{"compound": "Ir2Si (iridium silicide)", "space_group": "Pnma, orthorhombic", "system": "antimony atom occupying an iridium lattice site (site 1 of 2), 1 in every 16 substituted", "method": "SCAN+rVV10", "remark": "doubtful: it includes the strain energy of another functional's geometry", "substitutional energy [eV]": 2.9}
{"compound": "Ca-Au-Zn compound Ca2Au3Zn6", "space_group": "P31m, trigonal", "system": "neutral missing calcium atom, vs. pure elements, 33 atoms/cell", "method": "DFT (PBEsol)", "remark": "doubtful", "formation energy [eV]": 3.3}
{"compound": "TiNi2Al5", "system": "(100) film, about 8 Å thick (on the ordered crystal's own axes)", "method": "DFT (PBEsol)", "theoretical E_gap [eV]": 0.0}
{"compound": "Sr3Cd2P4", "space_group": "C2/m", "system": "Ge substituting for P (8-fold site), 1 in 16", "method": "hybrid DFT (HSE06)", "remark": "doubtful", "net μ_spin per cell [Bohr magnetons]": 0.500, "maximum local spin moment [Bohr magnetons]": 0.053}
{"compound": "Sc3Rh2In3", "space_group": "P-62m", "method": "r2SCAN+SOC", "DOS within ~0.4 eV of EF [states/eV per atom]": 0.583}
{"compound": "RuB", "space_group": "P-6m2", "system": "Zn substituting for Ru, 25% Zn", "method": "DFT (PBEsol)", "DOS within ~0.4 eV of EF [states/eV per atom]": 0.266}
{"compound": "Cu4TiTe4", "space_group": "I-42m", "method": "DFT (PBEsol)", "electron effective mass m* [m_e]": 0.80}
{"compound": "CsLaIn2I6 (cesium lanthanum indium iodide)", "space_group": "R3, rhombohedral", "system": "cadmium atom occupying an indium lattice site (site 1 of 2), doped with 12.5% cadmium", "method": "DFT (PBEsol)", "remark": "doubtful: the moment doesn't fit the electron count, so bands are partly filled on this k-mesh", "theoretical widest band gap in the vicinity of the Fermi level [eV]": 0.782, "theoretical energy gap between occupied and unoccupied states [eV]": 0.000}
{"compound": "Hf-Ni-Sn compound Hf4NiSn", "space_group": "P4/mcc, tetragonal", "method": "DFT (r2SCAN)", "cell length a [Å]": 6.644, "lattice parameter c [Å]": 5.474, "volumetric mass density [g/cm³]": 12.25, "average distance from each atom to its closest neighbor [Å]": 2.711, "shortest interatomic distance [Å]": 2.706}
{"compound": "SrAgSbSe3", "space_group": "P2_1/m, monoclinic", "method": "DFT (r2SCAN)", "volume per atom [Å³ per atom]": 27}
{"compound": "cubic Laves phase YbIr2", "system": "lutetium atom occupying an ytterbium lattice site, 1 in every 8 substituted", "method": "r2SCAN+rVV10", "remark": "doubtful: it includes the strain energy of another functional's geometry", "substitutional energy [eV]": -0.6}
{"compound": "La-Ni-Ga compound La2Ni2Ga", "space_group": "P4/mbm, tetragonal", "system": "(100)-oriented surface, d_slab = 10.8 Å", "method": "r2SCAN+rVV10", "specific surface energy [J/m2]": 1.3}
{"compound": "WMo2Ge4Si2(110) slab", "space_group": "Fmm2, orthorhombic", "system": "d_slab = 8.0 Å", "method": "DFT (r2SCAN)", "specific surface energy [J/m2]": 2.0}
{"compound": "Mn-Co compound Mn3Co", "space_group": "Pm-3m, cubic", "method": "DFT (PBEsol)", "remark": "doubtful", "cell length a [Å]": 3.440}
{"compound": "Cu2SnS3", "space_group": "Imm2", "system": "(010) surface, 17.1 Å film", "method": "r2SCAN-L", "remark": "doubtful: it includes the strain energy of another functional's geometry", "specific surface energy [J/m2]": 0.3}
{"compound": "Na6OTe2(10-10) slab", "space_group": "P-3m1, trigonal", "system": "d_slab = 11.8 Å", "method": "DFT (PBEsol)", "theoretical Eg^dir [eV]": 1.356}